Simulation summary

With r²SCAN, we obtain for Mn diffusion along the coincidence interface of Ru(0001) with β-Si3N4(0001) (matched at 25:3 surface cells, rotated by 30°, Si3N4 strained by 2.6% and 2.6%) (remark: this method missed its lab check; an idealized interface) an energy of the substitutional Mn above the most stable state of Mn there of 0.00 eV, an energy of the pair of substitutional Mn and a vacancy on Ru sites above the most stable state of Mn there of 0.92 eV and an energy of the Mn interstitial or interstitialcy above the most stable state of Mn there of 0.45 eV.
Calculations on Mn diffusion along the coincidence interface of Cu(111) with Al-terminated α-Al2O3(0001) (matched at 13:4 surface cells, rotated by 13.9°, Al2O3 strained by -4.2% and -4.2%) with GGA-PBEsol (remark: the same calculation in r2SCAN missed its lab check; an idealized interface; the cell's two interfaces act on each other across the thin layer) yield an energy of the substitutional Mn above the most stable state of Mn there of 0.00 eV and an energy of the Mn interstitial or interstitialcy above the most stable state of Mn there of 0.66 eV.